indium aluminum nitride InAl2N3 in Cm, No. 8, neutral N vacancy (V_N) (site 5 of 6), simulation box of 36 atoms by PBE -> mean radial shift ⟨Δr⟩ of the defect's first neighbours (negative if inward) 0.005 Å, maximum atomic displacement in the host lattice 0.273 Å
Ta-W-Mo compound TaWMo in I4mm, No. 107 by PBE -> near-Fermi-level density of states (DOS, window half-width ≈ 0.4 eV) 0.433 states/eV per atom
hafnium tantalum carbide HfTaC2 in R-3m, No. 166, neutral Hf antisite on the Ta site (Hf_Ta), simulation box of 28 atoms by PBEsol -> mean radial shift ⟨Δr⟩ of the defect's first neighbours (negative if inward) 0.031 Å, maximum atomic displacement in the host lattice 0.032 Å
WSiC2 in P63mc, No. 186, substitutional Bi on the Si site (Bi_Si), site fraction 1/8 by r2SCAN+D3(BJ)-ATM+SOC (remark: doubtful: it includes the strain energy of another functional's geometry) -> substitutional energy 4.3 eV
La-Ni-In compound La2Ni2In in P4/mbm, No. 127, (100) slab, 7.5 Å thick layer by PET-OMat-S (machine-learned potential) -> E_surf 0.9 J/m^2
Bi2Sb2Se3STe2 in Pm, sheet, 1 layer by PBE+D3(BJ) (remark: doubtful) -> electron affinity χ 4.6 eV
potassium niobium oxide K3NbO8 in I-42m, No. 121 by r2SCAN -> unit-cell parameter a 6.815 Å, lattice parameter c 7.745 Å [experimental value: a = 6.79, c = 7.88 Å (K3CrO8 type)]
tantalum carbide Ta2C in P-31m, No. 162 by PET-MAD-S 1.6 (machine-learned potential) -> elastic tensor component C44 170.2 GPa, VRH Poisson's ratio 0.275, polycrystalline P-wave velocity 5.444 km s⁻¹, shear sound speed (polycrystalline) 3.035 km s⁻¹, θD^el 420.4 K